According to r2SCAN+rVV10, AlGaAs2 (001) [zincblende (100)] with a radium (100) overlayer (remark: this method failed a lab check: work of separation) has a work of separation of 1.44 J m-2. According to DFT-r2SCAN, W3Cr on amorphous HfO2 (remark: a learned potential made the glass; this method failed a lab check: effective work function on HfO₂) has an effective workfunction Φ_eff of 3.831 eV.